{"formula": "CuInAl3GaO8", "sg": "R3m", "case": "-1% biaxial strain in the (0001) plane", "xc": "PBEsol", "strain energy E_s [meV atom⁻¹]": 2.021, "half-trace of the in-plane stress tensor (compression negative) [GPa]": -3.247}
{"formula": "cubic perovskite CsYbCl3", "sg": "Pm-3m", "xc": "r²SCAN", "remark": "doubtful", "static ε_r": 9.8}
{"formula": "NaIrF₆", "sg": "R3̄, #148", "case": "+3% strain applied along the [11̄00] axis", "xc": "r²SCAN", "uniaxial stress (+ tensile, − compressive) [GPa]": 0.281}
{"formula": "Pt4AgCu5", "sg": "Pmmm", "xc": "HSE06", "theoretical energy gap [eV]": 0.00}
{"formula": "Mg3SrO4", "sg": "Cmmm", "xc": "r²SCAN", "E_f [eV/atom]": -2.78}
{"formula": "MoFe₈", "sg": "I4/mmm, #139", "case": "at the lattice parameters of MoCr₈", "xc": "r²SCAN", "remark": "doubtful; without LO-TO splitting", "highest phonon wavenumber at q = 0 (without LO–TO splitting) [cm^-1]": 322}
{"formula": "rock-salt yttrium(III) nitride", "expt.": "band gap = 1.5 eV", "xc": "rVV10", "theoretical energy gap [eV]": 0.25}
{"formula": "Nb₅Mo", "sg": "Cmmm, #65", "xc": "HSE06", "remark": "doubtful: it relaxed to a cell whose proportions differ from the given one's by over 8%", "volume [Å³ per atom]": 17.4}